| Compound | Space group | System | Method | Density of states within about 0.2 eV of the Fermi level [states/eV per atom] |
|---|---|---|---|---|
| tetragonal WSi2 | I4/mmm | (001) surface, 3.9 Å film | PW91 | 1.094 |